Computed values

- the reaction Rh(CH2CHCH2)(CO)2* + O* → Rh(CH2CHCH2)(CO)* + CO2* on Rh(100): rev-vdW-DF2 (remark: the saddle is only one stage's, and another may be higher; DFT didn't follow the whole path) Rh-C distance in the transition state (breaking bond) 2.30 Å, C-O distance in the transition state (forming bond) 1.83 Å, magnitude of the transition state's imaginary frequency (rigid slab) 435 cm-1, net Bader charge on the adsorbate in the transition state -0.93 e, zero-point correction to the forward barrier 0.01 eV